Formula; Case; Functional; Remark; Molecular adsorption energy (negative if bound) [eV]
pristine W(110); "bis(cyclopentadienyl)dihydridomolybdenum adsorbed on a full inhibitor layer of butanethiol (bound by BuSH → C4H9S* + ½ H2; 6.1 per nm²), less one molecule per cell,, surface cell area 1.48 nm²"; rev-vdW-DF2//r²SCAN+rVV10; "not checked against measurements; the reference layer relaxed to a lower form"; -0.46
chlorinated monoclinic HfO₂(-111) slab with a terminal Cl density of 2.3 nm⁻² and a bridging Cl density of 6.9 nm⁻²; RuO4 adsorbed, surface cell area 1.31 nm²; HSE06-D3(BJ)//r²SCAN+rVV10; "not checked against measurements; includes the strain of a crowded layer"; -0.47
bare Ru(0001); "dicobalt hexacarbonyl tert-butylacetylene adsorbed on a full inhibitor layer of aniline (bound by aniline → C6H6N* + ½ H2; 1.9 per nm²), 1.57 nm² cell"; rev-vdW-DF2//r²SCAN+rVV10; not checked against measurements; -0.96
a-SiO₂ slab with 4.1 surface OH per nm²; "dicarbonyl(methylcyclopentadienyl)(nitrosyl)molybdenum adsorbed on a full inhibitor layer of bis(dimethylamino)dimethylsilane (bound by SiMe2(NMe2)2 + H* → SiC4H12N* + C2H7N; 2.1 per nm²), surface cell area 1.45 nm²"; optB88-vdW//r²SCAN+rVV10; "not checked against measurements; one patch of a glass that a learned potential made; the slab has a lower form"; -1.01
pristine TiN(100); tris(cyclopentadienyl)lanthanum adsorbed, surface cell area 1.16 nm²; optB88-vdW//r²SCAN+rVV10; not checked against measurements; -1.30
pristine Cu(111); "bis(ethylcyclopentadienyl)ruthenium adsorbed on a full inhibitor layer of octylphosphonic acid (bound by OctPO3H2 → PC8H18O3* + ½ H2; 5.4 per nm²), surface cell area 1.48 nm²"; optB88-vdW//r²SCAN+rVV10; not checked against measurements; -0.64